Simulation summary

At the LDA level, rhombohedral Cd1 Cl6 Rb2 Sn1(10-10) surface (#148) (slab thickness = 6.6 Å) shows an E_vac − E_CBM of 3.51 eV.

At the revTPSS level, rhombohedral Al1 Ga1 S3 (#155) shows a calculated widest gap in the density of states around E_F of 1.546 eV and a calculated gap between the highest occupied and lowest unoccupied levels of 1.546 eV.

According to HSE06, a substitutional Al impurity at the Mg site (Al_Mg) (8-fold site) in tetragonal Au1 Mg4 Sc5 (#123) (sublattice concentration 1/16) has an electronic density of states near the Fermi level (within about 0.4 eV) of 0.645 states/eV per atom.

According to r2SCAN+D3(BJ), the (110) surface of BeGeSb2 (I-42d) (6.2 Å film) has a γ_surf of 0.95 J m⁻².

According to HSE06, Al substituting for Ge (site 2 of 3) in Y2Pt3NiGe4 (C222) (1 in 12) has a substitution energy of -1.12 eV.

At the PBEsol level, monoclinic Co3 Fe1 Sc1 Zr3 (#15) (remark: doubtful: it relaxed to a cell whose proportions differ from the given one's by over 8%) shows a formation energy of -0.31 eV/atom.

At the HSE12 level, rhombohedral Nb1 Ni3(0001) surface (#166) (slab thickness = 12.8 Å) shows a WF of 4.97 eV.

According to rev-vdW-DF2, trigonal Al1 Ga1 Ge2 S6 (#149) has an average volume per atom of 20.6 Å³/atom.